At the transition-state theory on r2SCAN+rVV10 level, the reaction O-H* + HfCl4 → O-HfCl3* + HCl at a full inhibitor layer of trimethoxy(propyl)silane (bound by Si(nPr)(OMe)3 + H* → SiC5H13O2* + CH4O; 2.8 per nm²), less one molecule per cell, on OH-terminated amorphous SiO2 (4.1 OH nm⁻²) (1.45 nm² cell, gas at 10 Pa) (remark: not checked against measurements; an unconfirmed saddle; one patch of a glass that a learned potential made; the slab has a lower form; with estimated vibrations) shows an activation energy for reaction out of the adsorbed state from the Arrhenius equation at 250 °C of 0.45 eV, a log10(ν / s⁻¹) of the reaction out of the adsorbed state at 250 °C of 13.1, a log10 of the surface reaction rate constant relative to the adsorbed state, k in s⁻¹, T = 250 °C of 8.8, a log10 of the reverse rate constant in s⁻¹ at 250 °C of 10.5 and a log10 γ (γ = reaction probability per collision) at 250 °C of 0.0.

According to transition-state theory on optB88-vdW//r2SCAN+rVV10, the reaction [C4H9O3P]H* + MoO2Cl2 → [C4H9O3P]MoO2Cl* + HCl at a full inhibitor layer of butylphosphonic acid (bound by BuPO3H2 + OH* → PC4H10O3* + H2O; 3.3 per nm²) on OH-terminated amorphous HfO2 (6.7 OH nm⁻²) (1.19 nm² cell, gas at 10 Pa) (remark: not checked against measurements; an unconfirmed saddle; one patch of a glass that a learned potential made; with estimated vibrations) has an activation energy for reaction out of the adsorbed state from the Arrhenius equation at 400 °C of 0.81 eV, a log10 of the surface reaction rate constant relative to the adsorbed state, k in s⁻¹, T = 400 °C of 7.2, a log10 of the reverse rate constant in s⁻¹ at 400 °C of 9.7 and a log10 γ (γ = reaction probability per collision) at 400 °C of -5.4.

According to transition-state theory on r2SCAN+rVV10, the reaction Ru(EtCp)2 → C14H17Ru* + H* (by C-H scission; Ru(EtCp)2 = bis(ethylcyclopentadienyl)ruthenium) at a full inhibitor layer of acetylacetone (enol) (bound by Hacac → C5H7O2* + ½ H2; 2.5 per nm²), less one molecule per cell, on bare ruthenium(0001) (1.57 nm² cell, gas at 10 Pa) (remark: not checked against measurements; with estimated vibrations) has an activation energy for reaction out of the adsorbed state from the Arrhenius equation at 250 °C of 0.36 eV, a log10(ν / s⁻¹) of the reaction out of the adsorbed state at 250 °C of 12.8, a log10 of the surface reaction rate constant relative to the adsorbed state, k in s⁻¹, T = 250 °C of 9.3, a log10 of the reverse rate constant in s⁻¹ at 250 °C of 6.5 and a log10 γ (γ = reaction probability per collision) at 250 °C of -0.1.

At the transition-state theory on ωB97M-V//r2SCAN+rVV10 level, the reaction C4H12NSi* + H2 → C4H13NSi + H* at a full inhibitor layer of bis(dimethylamino)dimethylsilane (bound by SiMe2(NMe2)2 + H* → SiC4H12N* + C2H7N; 2.0 per nm²) on β-Si3N4(0001) surface terminated with 6.0 OH nm⁻² and 6.0 NH nm⁻² (1.50 nm² cell, gas at 10 Pa) (remark: r2SCAN+rVV10 missed its lab check on layers' densities and losses; the slab has a lower form) shows an activation energy for reaction out of the adsorbed state from the Arrhenius equation at 250 °C of 2.68 eV, a log10 of the surface reaction rate constant relative to the adsorbed state, k in s⁻¹, T = 250 °C of -17.0, a log10 of the reverse rate constant in s⁻¹ at 250 °C of -2.0, an Arrhenius desorption energy E_des of the gaseous product, T = 250 °C of 0.52 eV, a log10 of the rate coefficient for desorption of the gaseous product in s⁻¹ at 250 °C of 11.7 and a log10 γ (γ = reaction probability per collision) at 250 °C of -28.4.

At the transition-state theory on r2SCAN+rVV10 level, the reaction butanal → C4H7O* + H* (by C-H scission, on the surface's metal atoms) on clean TiN(100) surface (1.16 nm² cell, gas at 10 Pa) (remark: this method missed its lab check on sticking probabilities) shows an activation energy for reaction out of the adsorbed state from the Arrhenius equation at 250 °C of 1.01 eV, a log10(ν / s⁻¹) of the reaction out of the adsorbed state at 250 °C of 13.5, a log10 of the surface reaction rate constant relative to the adsorbed state, k in s⁻¹, T = 250 °C of 3.7, a log10 of the reverse rate constant in s⁻¹ at 250 °C of 3.8 and a log10 γ (γ = reaction probability per collision) at 250 °C of -0.4.

At the transition-state theory on r2SCAN+rVV10 level, the reaction MoO2Br2 → MoO2Br* + Br* at a full inhibitor layer of bis(dimethylamino)dimethylsilane (bound by SiMe2(NMe2)2 → SiC6H17N2* + ½ H2; 2.0 per nm²), less one molecule per cell, on bare molybdenum(110) (1.54 nm² cell, gas at 10 Pa) (remark: not checked against measurements; an unconfirmed saddle; with estimated vibrations) shows an activation energy for reaction out of the adsorbed state from the Arrhenius equation at 400 °C of 0.49 eV, a log10(ν / s⁻¹) of the reaction out of the adsorbed state at 400 °C of 13.2, a log10 of the surface reaction rate constant relative to the adsorbed state, k in s⁻¹, T = 400 °C of 9.6 and a log10 of the forward rate per site in s⁻¹ at 400 °C, ignoring the reverse reaction of 4.1.

At the transition-state theory on r2SCAN+rVV10 level, the reaction MoCl5 → MoCl4* + Cl* at a full inhibitor layer of 1-hexyne (bound by BuCCH → C6H9* + ½ H2; 5.4 per nm²) on bare tungsten(110) (1.48 nm² cell, gas at 10 Pa) (remark: not checked against measurements; an unconfirmed saddle; the adsorbed precursor is ionized, so this holds only at about one per cell; the top may be a constrained point on the way into the layer; with estimated vibrations) shows an activation energy for reaction out of the adsorbed state from the Arrhenius equation at 400 °C of 1.58 eV, a log10(ν / s⁻¹) of the reaction out of the adsorbed state at 400 °C of 11.4, a log10 of the surface reaction rate constant relative to the adsorbed state, k in s⁻¹, T = 400 °C of -0.5 and a log10 of the forward rate per site in s⁻¹ at 400 °C, ignoring the reverse reaction of -5.2.

According to transition-state theory on HSE06-D3(BJ)//r2SCAN+rVV10, the reaction O-H* + MoOCl4 → O-MoOCl3* + HCl at a full inhibitor layer of (dimethylamino)trimethylsilane (bound by SiMe3(NMe2) + H* → SiC3H9* + C2H7N; 2.7 per nm²), less one molecule per cell, on amorphous Al2O3 with 7.2 OH per nm² (1.11 nm² cell, gas at 10 Pa) (remark: not checked against measurements; one patch of a glass that a learned potential made; the slab has a lower form; with estimated vibrations) has an activation energy for reaction out of the adsorbed state from the Arrhenius equation at 400 °C of 0.03 eV, a log10 of the surface reaction rate constant relative to the adsorbed state, k in s⁻¹, T = 400 °C of 12.0, a log10 of the reverse rate constant in s⁻¹ at 400 °C of 6.1 and a log10 γ (γ = reaction probability per collision) at 400 °C of 0.0.

According to transition-state theory on r2SCAN+rVV10, the reaction [C4H9O3P]H* + MoCl5 → [C4H9O3P]MoCl4* + HCl at a full inhibitor layer of butylphosphonic acid (bound by BuPO3H2 + OH* → PC4H10O3* + H2O; 4.7 per nm²), less one molecule per cell, on OH-terminated amorphous Ta2O5 (4.7 OH nm⁻²) (1.27 nm² cell, gas at 10 Pa) (remark: not checked against measurements; from a constrained structure, not a true saddle; one patch of a glass that a learned potential made; the products lie above the transition state; the reference layer relaxed to a lower form; the slab has a lower form; with estimated vibrations) has an activation energy for reaction out of the adsorbed state from the Arrhenius equation at 400 °C of 0.53 eV, a log10(ν / s⁻¹) of the reaction out of the adsorbed state at 400 °C of 13.2, a log10 of the surface reaction rate constant relative to the adsorbed state, k in s⁻¹, T = 400 °C of 9.2 and a log10 γ (γ = reaction probability per collision) at 400 °C of -0.3.

At the transition-state theory on rev-vdW-DF2//r2SCAN+rVV10 level, the reaction SiMe2(NMe2)2 → C6H17N2Si* + H* (by C-H scission; SiMe2(NMe2)2 = bis(dimethylamino)dimethylsilane) on bare platinum(111) (1.07 nm² cell, gas at 10 Pa) (remark: this method missed its lab check on sticking probabilities; its electronic state is in doubt) shows an activation energy for reaction out of the adsorbed state from the Arrhenius equation at 250 °C of 0.54 eV, a log10 of the surface reaction rate constant relative to the adsorbed state, k in s⁻¹, T = 250 °C of 7.2, a log10 of the reverse rate constant in s⁻¹ at 250 °C of 4.4 and a log10 γ (γ = reaction probability per collision) at 250 °C of -0.1.

At the transition-state theory on HSE06-D3(BJ)//r2SCAN+rVV10 level, the reaction [C4H10O3P]* + Ru(tmm)(CO)3 → [C4H10O3P]Ru(tmm)(CO)2* + CO (Ru(tmm)(CO)3 = tricarbonyl(trimethylenemethane)ruthenium) at a full inhibitor layer of butylphosphonic acid (bound by BuPO3H2 + OH* → PC4H10O3* + H2O; 5.6 per nm²) on Cu2O(100) slab with 5.6 bridge-bonded OH per nm² (native Cu oxide model) (1.43 nm² cell, gas at 10 Pa) (remark: not checked against measurements; from a constrained structure, not a true saddle; with estimated vibrations) shows an activation energy for reaction out of the adsorbed state from the Arrhenius equation at 250 °C of 7.33 eV, a log10 of the surface reaction rate constant relative to the adsorbed state, k in s⁻¹, T = 250 °C of -57.7 and a log10 γ (γ = reaction probability per collision) at 250 °C of -72.7.